formula & symmetry & case & theory & remark & formation energy [eV] \\
\hline
half-Heusler TaRuSb & - & neutral antisite antimony on the ruthenium sublattice, 24-atom cell, μ$_{i}$ = μ$_{i}$(pure element) & RPBE & doubtful: it includes the strain energy of another functional's geometry & 8.1 \\
trigonal lutetium(III) fluoride & #165 & neutral missing fluorine atom (next to 9 F and 3 Lu), supercell size: 24 atoms, chemical potential limit: F-rich & SevenNet-0 (machine-learned potential) & - & 5.2 \\
hcp copper & - & neutral hydrogen interstitial, 36-atom cell, μ$_{i}$ = μ$_{i}$(pure element) & DFT (PBEsol) & doubtful & 0.3 \\
TaNbN2 & Pmm2 & neutral Ta-on-Nb antisite, 32-atom cell, from the pure elements & AM05 & doubtful: it includes the strain energy of another functional's geometry & 0.0 \\
AlB2-type manganese diboride & - & neutral interstitial boron, supercell size: 24 atoms, chemical potential limit: B-rich & DFT (PBE) & - & 4.1 \\
orthorhombic ordered Sn$_{0.25}$Si$_{0.75}$ & #31 & neutral missing tin atom, supercell size: 32 atoms, chemical potential limit: Sn-rich & MACE-MPA-0 (machine-learned potential) & - & 2.2 \\
trigonal MgCd$_{3}$Zn$_{2}$O$_{6}$ & #156 & neutral missing oxygen atom (site 5 of 6), 36-atom cell, μ$_{i}$ = μ$_{i}$(pure element) & SevenNet-0 (machine-learned potential) & - & 2.3 \\
orthorhombic platinum monosilicide & #62 & neutral antisite silicon on the platinum sublattice, supercell size: 32 atoms, chemical potential limit: Pt-rich & DFT (PBEsol) & - & 4.5 \\
hexagonal ordered Pt$_{2}$Ge$_{1.5}$Si$_{1.5}$ & #187 & neutral missing germanium atom (7-fold site), 30-atom cell, μ$_{i}$ = μ$_{i}$(pure element) & PW91 & doubtful: it includes the strain energy of another functional's geometry & 0.5 \\
trigonal InAl$_{2}$Sb$_{3}$ & #156 & neutral antisite antimony on the indium sublattice, 24-atom cell, μ$_{i}$ = μ$_{i}$(pure element) & SevenNet-0 (machine-learned potential) & - & 0.7 \\
zinc-blende Si$_{0.5}$Ge$_{0.5}$ & #216 & neutral antisite silicon on the germanium sublattice, supercell size: 32 atoms, chemical potential limit: Ge-rich & r²SCAN+rVV10 & - & 0.0 \\
rhombohedral Cs$_{4}$TiGeCl$_{12}$ & #166 & neutral oxygen interstitial, 36-atom cell, μ$_{i}$ = μ$_{i}$(pure element) & SevenNet-l3i5 (machine-learned potential) & - & 0.4 \\